Computed values

As₂MgO₇Zn [C2, no. 5] (C2 ordered phase, 33% dissimilar pairs) was studied in DFT (PBEsol), where its formation energy per atom equals -1.65 eV/atom. Within DFT (LDA), InGa3Se4 [P3m1] is found to have a formation energy per atom of -0.53 eV/atom. Fe2CoMn2 [I4mm] was studied in DFT (LDA) (remark: doubtful: it includes the strain energy of another functional's geometry), where its formation energy per atom equals 0.14 eV/atom. Within WC, zirconium titanium silicide (ZrTi₃Si₄) [Pmmm, no. 47] is found to have a formation energy per atom of -0.59 eV/atom. Within DFT (r2SCAN), VAg₃ intermetallic [Pm-3m, no. 221] (remark: doubtful: it includes the strain energy of another functional's geometry) is found to have a formation energy per atom of 0.25 eV/atom. Within DFT (PBE), Pb2SnTiO6 [P21/c] (remark: doubtful: it includes the strain energy of another functional's geometry) is found to have a formation energy per atom of -1.86 eV/atom. sodium silver chloride (NaAgCl₂) [P4/mmm, no. 123] was studied in WC, where its formation energy per atom equals -1.33 eV/atom. Within DFT (LDA), SSeW [P-6m2, no. 187] (remark: doubtful: it includes the strain energy of another functional's geometry) is found to have a formation energy per atom of -0.81 eV/atom. CrLiSSe [Cm, no. 8] was studied in PET-OMat-S (machine-learned potential), where its formation energy per atom equals -0.92 eV/atom. AlAs₅Ga₇P₃ [Cm, no. 8] was studied in DFT (PBE) (remark: doubtful: it includes the strain energy of another functional's geometry), where its formation energy per atom equals -0.38 eV/atom. cobalt indium sulfide (Co₃In₂S₂) [R-3m, no. 166] was studied in DFT (LDA) (remark: doubtful: it includes the strain energy of another functional's geometry), where its formation energy per atom equals -0.45 eV/atom. Within DFT (LDA), AuSbMo2O8 [P2] is found to have a formation energy per atom of -1.85 eV/atom.